Compound & Functional & Remark & Result & measured \\
\hline
BePd on GaN(000-1) & r²SCAN with HSE06 band edges & this method failed its lab check & Φ$_{Bn}$ 2.16 eV; Φ$_{Bp}$ 0.99 eV & - \\
AlInP$_{2}$(112) [zincblende (110)]/copper aluminum diselenide (110), coincidence cell 2 & r²SCAN+rVV10 & - & work of separation 1.56 J/m²; shortest interfacial contact distance 2.21 Å; interface dipole energy -0.18 eV & - \\
beryllium sulfide (110)/SiGe(110) stack & r²SCAN+rVV10 with HSE06 band edges & - & valence band discontinuity ΔE$_{v}$ (positive if higher in BeS) -2.23 eV; conduction band discontinuity ΔE$_{c}$ (positive if higher in BeS) 0.84 eV & - \\
ScGa/zinc oxide (0001) interface & r²SCAN with HSE06 band edges & this method failed its lab check & Φ$_{Bn}$ -0.74 eV; Φ$_{Bp}$ 3.24 eV & - \\
GeSn (12.5% Sn)–InAlAs (12.5% In) heterointerface grown on Ge(110) & HSE06 + spin-orbit coupling & - & valence band discontinuity ΔE$_{v}$ (positive if higher in Ge$_{0.875}$Sn$_{0.125}$) 1.317 eV; computed bandgap of Ge$_{0.875}$Sn$_{0.125}$ 0.266 eV; computed bandgap of In$_{0.125}$Al$_{0.875}$As 1.811 eV & - \\
rubidium selenide (111)/manganese(II) fluoride (101) & r²SCAN+rVV10 & - & work of separation 0.41 J/m²; shortest interfacial contact distance 2.64 Å; interface dipole potential -2.56 eV & - \\
gallium phosphide (110)/silicon(110) stack, coincidence cell 2 & HSE06 hybrid DFT & this method missed its lab check & valence band discontinuity ΔE$_{v}$ (positive if higher in GaP) -0.47 eV; conduction band discontinuity ΔE$_{c}$ (positive if higher in GaP) 0.62 eV & the interface of Si with GaP: valence band offset 0.8 eV (Si's edge is the higher, (110) face, amorphous or crystalline Si on GaP(110), photoemission), conduction band offset 0.33 eV (GaP's edge is the higher, (110) face, amorphous or crystalline Si on GaP(110), photoemission) \\
amorphous Al0.9Sc0.1O1.5 on 4H-SiC & r²SCAN with hybrid band edges & a learned potential made the glass; this method failed a lab check: barrier for electrons & conduction band discontinuity (Al$_{0.9}$Sc$_{0.1}$O$_{1.5}$ relative to 4H-SiC) 1.114 eV & - \\